DFT results

CH<sub>4</sub> [C2/c, #15], pressurized to 2 GPa by HSE06+D3 => longest H bond length in the first coordination shell 1.087 Å, relative change in volume ΔV/V<sub>0</sub> -21.02 %
SiHF<sub>3</sub> [Cmc2<sub>1</sub>, #36], pressurized to 4.5 GPa by HSE06+D3 => longest H bond length in the first coordination shell 1.443 Å, relative change in volume ΔV/V<sub>0</sub> -28.29 %
KHS [P2<sub>1</sub>/m, #11], (001) in-plane biaxial strain of +2.4% by r2SCAN => longest H bond length in the first coordination shell 1.345 Å, perpendicular strain ε<sub>⊥</sub> along the (001) normal -0.776 %
SnH4 [C2/c], at 1 GPa by HSE06+D3 => longest H bond length in the first coordination shell 1.703 Å
C5H3ClN2O2 [P1], at 2 GPa by r²SCAN+D3(BJ) => longest H bond length in the first coordination shell 1.082 Å, relative change in volume ΔV/V<sub>0</sub> -9.843 %
PH<sub>2</sub>F<sub>3</sub> [Cmcm, #63], pressurized to 1 GPa by HSE06+D3 => longest H bond length in the first coordination shell 1.379 Å, relative change in volume ΔV/V<sub>0</sub> -6.721 %
SiH<sub>3</sub>I [Pmn2<sub>1</sub>, #31], pressurized to 3 GPa by HSE06+D3 => longest H bond length in the first coordination shell 1.474 Å, relative change in volume ΔV/V<sub>0</sub> -28.36 %
HfSeH<sub>2</sub> [Pmn2<sub>1</sub>, #31], uniaxial strain ∥ [100]: -1% by r2SCAN => longest H bond length in the first coordination shell 2.154 Å, average transverse strain 0.166 %
LiHSe [Cc, #9], uniaxial strain ∥ [001]: +0.8% by HSE06 => longest H bond length in the first coordination shell 1.468 Å, average transverse strain -0.220 %
LaHS<sub>2</sub> [P2<sub>1</sub>/m, #11], uniaxial strain ∥ [100]: -1% by HSE06 => longest H bond length in the first coordination shell 1.341 Å, average transverse strain 0.363 %
Tl<sub>2</sub>H<sub>2</sub>I<sub>3</sub>Br [Fmm2, #42], (001) in-plane biaxial strain of -0.5% by HSE06 => longest H bond length in the first coordination shell 1.900 Å
HSbS<sub>2</sub> [C2/m, #12], (010) in-plane biaxial strain of +1.6% by r²SCAN+D3(BJ) => longest H bond length in the first coordination shell 1.351 Å, perpendicular strain ε<sub>⊥</sub> along the (010) normal -0.358 %